DFT results

We ran r2SCAN on monoclinic Sr₂Ni₂Ru₂Si₃Ge (space group C2, #5) (+1.5% (001) biaxial strain) and found that its lowest zone-center optical phonon frequency (negative if imaginary) is 113.1 1/cm.
When trigonal Ba₂SrAs₂ (space group P-3m1, #164) (biaxially strained by +1.5% in the (0001) plane, cell otherwise fixed) is calculated with PBEsol, the lowest zone-center optical phonon frequency (negative if imaginary) is 69.65 1/cm.
We ran r2SCAN on rhombohedral SnHgS₂ (space group R3m, #160) and found that its lowest zone-center optical phonon frequency (negative if imaginary) is 18.15 1/cm.
When orthorhombic HfTi₂Mo (space group Immm, #71) is calculated with PBEsol, the lowest zone-center optical phonon frequency (negative if imaginary) is 96.81 1/cm.
We ran PBEsol on trigonal PbGe (space group P3m1, #156) and found that its lowest zone-center optical phonon frequency (negative if imaginary) is 19.03 1/cm.
When wurtzite CdO (space group P63mc) is calculated with LDA, the lowest zone-center optical phonon frequency (negative if imaginary) is 54.29 1/cm.
When orthorhombic NbGa (space group Cmcm, #63) (biaxially strained by -1.5% in the (010) plane, cell otherwise fixed) is calculated with PBEsol, the lowest zone-center optical phonon frequency (negative if imaginary) is 96.83 1/cm.
When TiRe3S5Te3 (space group P3m1) is calculated with r²SCAN+D3(BJ), the lowest zone-center optical phonon frequency (negative if imaginary) is 15.96 1/cm.